DFT results

According to harmonic transition-state theory on optB88-vdW//rev-vdW-DF2, the reaction IrCp(CO)2* → Ir(CO)2* + (Cp)* on Ir(111) precovered with 5.0 O per nm² (1.61 nm² cell) (remark: the same calculation in rev-vdW-DF2 missed its lab check on clean surfaces' barriers; DFT didn't follow the whole path; may be too fast, as any rise to the separated fragments isn't counted) has a common logarithm of the reaction probability per surface collision from the gas phase at 300 °C, layer blocking not included of 0.0.